Simulation summary

Within r2SCAN+rVV10, RbNa2Bi3Te3S3 (space group C2/m) is found to have a theoretical band gap of 1.5 eV. Within r²SCAN, the (211) face of titanium tungsten germanide (Ti4WGe3) (space group I4/mcm) is found to have a workfunction of 4.3 eV. Within r²SCAN, Li12Mg3Hf2Zr7N18 (space group Cm) is found to have an E_f of -1.3 eV atom⁻¹. Li2CaMgAl2N4 (space group P1) was studied in r²SCAN, where its theoretical Eg^dir equals 3.68 eV. The (100) surface of Ba2HfZrN4 (space group P4/nmm) was studied in r²SCAN, where its surface energy σ equals 1.1 J m-2. Within r²SCAN, SrHfAsN (space group P4/nmm) is found to have an E_f of -1.6 eV atom⁻¹. Within HSE06, SrB2O4 (space group Pbcn) is found to have a net magnetization of 0.0 μB per atom. thallium titanium oxide (Tl2TiO3) (space group Pnma) (start: r²SCAN) was studied in GW (G₀W₀@r2SCAN), where its theoretical band gap equals 3.1 eV. Within r2SCAN+rVV10, the MoB6O12(12-32) surface (space group R-3) (atoms: as cut) is found to have a semilocal ionisation potential IP = E_vac − EV of 8.12 eV and an electron affinity at the semilocal level of 5.24 eV. Be4BPS4 (space group R3m) was studied in r²SCAN, where its theoretical band gap equals 2.8 eV. tantalum molybdenum nitride (TaMoN2) (space group Pnma) was studied in r²SCAN, where its atomic volume equals 10 Å3/atom. titanium iridium platinum germanide (Ti8IrPt7Ge8) (space group Imm2) was studied in r²SCAN, where its particle elongation (Gibbs–Wulff construction) equals 1.04, its flatness of the equilibrium crystal shape equals 1.02, its fraction of the Wulff shape covered by the predominant {hkl} family equals 23 %, its average surface energy of the equilibrium crystal shape equals 1.71 J m-2, its nanoparticle formation energy (size 5 nm) equals -0.566 eV atom⁻¹ and its degree of sphericity of the equilibrium crystal habit equals 0.96. Within derived from the study of a defect (r2SCAN, against HSE06's band edges), and from the study of self-trapping (r2SCAN, with the carrier's self-interaction removed), a hydrogen interstitial (H_i) in strontium bismuth vanadium oxide (Sr2BiVO6) (space group Cmc21) is found to have an energy to replace an electron hole with H⁺ of -0.74 eV. Within r²SCAN, the (131) face of calcium iridium nitride (Ca3IrN) (space group Cmcm) is found to have a surface energy σ of 0.8 J m-2. chalcopyrite MgGeAs2 was studied in r²SCAN, where its atomic volume equals 25 Å3/atom. copper palladium sulfide (CuPd7S8) (space group P2/m) was studied in r²SCAN, where its modulus of rigidity (G) equals 33 GPa and its modulus of elasticity equals 90 GPa.